| Formula | System | Theory | Remark | Activation energy of the reaction from the adsorbed state, from the local Arrhenius slope at 250 °C [eV] | log10 of the first-order rate constant for reaction of the adsorbed species, in s⁻¹, at 250 °C | log10 of the back-reaction rate constant in s⁻¹ at 250 °C | log10 of the reaction probability per impingement at T = 250 °C |
|---|---|---|---|---|---|---|---|
| methylated a-SiO2 (SiOCH model) with 2.8 Si-CH3 and 1.4 OH per nm² | reaction O-H* + SiMe2(tBu)(NMe2) → O-SiMe2(tBu)* + HNMe2 (SiMe2(tBu)(NMe2) = (tert-butyl)(dimethylamino)dimethylsilane), supercell area 1.45 nm², p_gas = 10 Pa | transition-state theory on ωB97M-V//r2SCAN+rVV10 | r2SCAN+rVV10 missed its lab check on sticking probabilities; one patch of a glass that a learned potential made; the slab may have a lower form | 0.58 | 5.9 | -1.7 | -6.0 |